First-principles data

According to r2SCAN on HSE06 geometries, the complex formed by a Nb-for-Zr substitution and a C-for-O substitution in monoclinic ZrO2 (P2_1/c) (charge 0, spin 1/2, on the O site with 4 Zr at a mean 2.21 Å, about C1 symmetry, nucleus: O with 3 Zr at 2.05 to 2.17 Å, 2.95 Å from the atom with the most spin) (remark: this charge is never the stable one) has a ¹⁷O quadrupolar coupling constant CQ of -0.51 MHz and a ∫(ρ↑ − ρ↓) dV over the atom's Voronoi cell of 0.024 electrons.

According to LAK on r2SCAN geometries, GaP (space group F-43m) doped with O to 1.5×10²¹ cm⁻³ (6.25% substitution of P) (periodic array of neutral dopants, at the undoped r2SCAN lattice, no spin-orbit coupling) (remark: not checked against measurements) has a valence-band shift ΔEv relative to the undoped crystal, aligned at the host cores of -0.140 eV, an unfolded spectral weight of the valence band maximum of 88 %, a projection of the VBM state onto O of 1.9 %, a conduction-band shift ΔEc relative to the undoped crystal, aligned at the host cores of 0.102 eV, a Bloch character retained by the conduction band edge of 86 % and an oxygen character of the conduction band edge of 0.2 %.

At the r2SCAN+rVV10 level, the removal of one surface atom as Si(g) on initially bare 4H-SiC(11-20) after adsorption of 7.5 S per nm² (1.07 nm² cell) (remark: not checked against measurements; an upper bound) shows a lowest-energy removal cost among the sites examined, any ligands taken off the surface of 8.15 eV.

At the r2SCAN ΔSCF on r2SCAN+rVV10 geometries level, a surface O atom (bonded to H and 3 Y; 0.5 Å below the adsorbate-free surface's top heavy atom) beside reacted EtSH (split into C2H5S (on Y) and H (on O)) on fluorinated bixbyite Y2O3(111) with a bridging fluorine density of 3.1 × 10¹⁴ cm⁻² (coverage 0.52 per nm²) (remark: its lab check passed, but had no case like this; other products may be lower) shows an O 1s binding energy (referenced to the vacuum level of the adsorbate-free surface, calibrated to one measured line) of 536.77 eV, an O 1s core-level shift with respect to the substrate line of 2.79 eV, an initial-state component of the O 1s binding energy shift with respect to the substrate line of 1.57 eV and a screening component of the substrate-referenced oxygen 1s binding-energy shift of 1.22 eV.

According to r2SCAN+rVV10, the etch step (*Si)3SiCl + F(g) → Si-F-Si, with the radical bridging the two atoms whose bond has parted (F• breaking the Si-Si back bond) on Cl-terminated Si(111) with one Cl per top-layer Si atom (1.15 nm² cell) (remark: not checked against measurements; its electronic state is in doubt) has an energy of the product relative to the separated reactants of -2.43 eV.

At the harmonic transition-state theory on RPBE//rev-vdW-DF2 level, SiH2I2* → SiHI2* + H* over Si-terminated TaSi2(10-12) in the presence of 7.9 CH3 per nm² (1.53 nm² cell) (remark: the layer has a lower arrangement that the search missed; the surface itself rearranges; the saddle is mainly another motion than the bond's breaking) shows a base-10 logarithm of the reaction probability per incident gas molecule at 300 °C, if not blocked by the layer of -19.4.

According to DFT-r2SCAN, C on Si's site with added H near the interface of nitrided SiO2 on the polar faces of 4H-SiC (3.2 Å into the 4H-SiC from interface 1, the Si face, (0001), of 4H-SiC against nitrided SiO2) (remark: one site in one model; the passivant doesn't stay bonded at the defect; not checked against measurements) has a binding energy of H (positive for bound) referenced to the H interstitial 4.9 Å deep in 4H-SiC, EF at the valence-band maximum of 4H-SiC of 2.45 eV and a dissociation energy to interstitial H 4.9 Å inside the 4H-SiC, Fermi level at the middle of the 4H-SiC band gap of 2.90 eV.

At the DFT-r2SCAN level, Cu at the coincidence interface of Ir(111) with Ti(0001) (one solute atom per 1.02 nm², matched at 16:13 surface cells, rotated by 13.9°, Ti strained by 2.7% and 2.7%) (remark: not checked against measurements; an idealized interface, with no sites tried inside the Ti; the interface's composition is only metastable; a lower structure may exist; the conductor would break within itself first) shows an E_seg^FS, solute from a bulk substitutional site in Ir to the Ir fracture surface (negative = binding) of -0.44 eV.

According to DFT-PBEsol, the band of the symmetric Ru-C stretch of CH bonded to two C and Ru (one mode per cell) at the reacting site after the step RuCp2 → Ru(C5H5)* + C5H5* on bare Cu(111) (0.9 nm² cell) (remark: such values missed their lab check in r2SCAN+rVV10; the product may have lower forms) has a harm. freq. of 388 cm-1.

According to rev-vdW-DF2 + harmonic transition-state theory, F diffusion into the Al-terminated θ-CuAl2(001) surface (the most weakly bound atom of an adsorbed layer of 9.6 F atoms/nm² (7 per cell), with the others left on the surface, from its most stable site on the surface to that up to 2.15 Å deep) (remark: not checked against measurements; the layer reconstructs the surface, and other reconstructions may be lower; a whole plane shifted sideways, so it may depend on the slab's size; the saddle leads to a state with a displaced host atom) has a log₁₀(k/s⁻¹) at 200 °C of -2.0, a log₁₀(k/s⁻¹) at 300 °C of 0.6 and a log₁₀(k/s⁻¹) at 400 °C of 2.4.

According to r2SCAN on HSE06 geometries, the complex formed by a Ga antisite on the As site and a Ga antisite on the As site in gallium arsenide GaAs (charge +1, spin 1/2, about Cs symmetry, nucleus: Ga with 2 As at 2.42 Å and 2 Ga at 2.43 to 2.63 Å, 2.63 Å from the atom with the most spin) (remark: the ground state is unsure; the isotropic part lacks core polarization; in a test radical the isotropic part was over 25% off the all-electron value) has a ⁶⁹Ga isotropic hyperfine coupling of -31.4 MHz and a ⁶⁹Ga anisotropic hyperfine parameter b (A∥ = a + 2b) of -1.85 MHz.

At the DFT-PBEsol level, the Co monomer on Mo(110) with a quarter of the first-layer atoms replaced by Mg (remark: the same calculation in r2SCAN+rVV10 missed its lab check on metal adatoms; functionals disagree on its spin; the added element's arrangement is assumed) shows an adatom adsorption energy, E_ads = E(slab+atom) − E(slab) − E(atom) of -5.283 eV.

At the PBEsol (partly with r2SCAN force constants) + T-matrix and Boltzmann transport level, La on Sn's site in rutile SnO2 (P42/mnm) (charge -1, no free-carrier scattering, 1e20 defects/cm³, averaged over directions) (remark: the same calculation in r2SCAN missed its lab check on dopants that give free carriers; the defect's scattering is probably a little low) shows a κL (300 K, defect IFC perturbation only) of 26.1 W m-1 K-1.

According to harmonic transition-state theory on r2SCAN+rVV10//rev-vdW-DF2, the reaction Al(CH3CH(CH2)CH3)(dmap)* → Al(CH3CH(CH2)CH3)* + dmap* on Al-terminated Ni2Al3(10-11) (dmap: 1-dimethylamino-2-propoxide) (remark: the same calculation in rev-vdW-DF2 missed its lab check on barriers; DFT didn't follow the whole path) has a log10 kf(200 °C) in s⁻¹ of 3.6, a log10 kf(300 °C) in s⁻¹ of 5.2, a log10 kf(400 °C) in s⁻¹ of 6.3 and a log10 of the reverse reaction rate per site in s⁻¹ at unit coverages and 300 °C of 3.3.

At the r2SCAN+rVV10 + transition-state theory with a kT/h prefactor level, an O dangling bond backed by a single Si near the interface of amorphous SiO2 deposited on monolayer MoS2 (1.1 Å into the amorphous SiO2 from interface 2, total charge 0, reaction: O-H + H′2 → O-H′ + HH′) (remark: one path at one site in one model; the same calculation in HSE06 missed its lab check) shows an order of magnitude, log10(k/s⁻¹), of the forward rate with zero-point vibrational energy correction at 125 °C of -24.2, an order of magnitude, log10(k/s⁻¹), of the forward rate with zero-point vibrational energy correction at 400 °C of -8.8, a log10 of the ZPE-corrected reverse rate constant in s⁻¹ at 125 °C of -24.3 and a log10 of the ZPE-corrected reverse rate constant in s⁻¹ at 400 °C of -8.9.

According to DFT-r2SCAN, a Ga atom (bonded to 5 O; 3.89 Å from the defect) at an O vacancy holding two H (charge 0; as two H on metals; the missing O was bonded to 1 In, 1 Ga and 2 Zn; nearest metals Zn at 1.9 Å, Zn at 2.0 Å, In at 2.2 Å, Ga at 2.3 Å and Ga at 3.6 Å) in amorphous In-Ga-Zn oxide (In:Ga:Zn = 1:4:1) (remark: such values missed their lab check; a learned potential made the glass; includes a lasting rearrangement of the glass) has a NQCC C_Q for Ga-71 of -15.6 MHz and a η (EFG) of 0.43.